Q: What does r2SCAN give for triclinic Au7 Hf1 Mg8 Na7 O28 Sb2 Sn3 (space group P1)?
A: The bulk modulus is 116 GPa.

Task: estimate the r2SCAN result for a neutral O vacancy in Dy3Al5O12 (space group Ia-3d) (remark: 4f moments left out).
Answer: vacancy-induced change in total magnetic moment 0.00 Bohr magnetons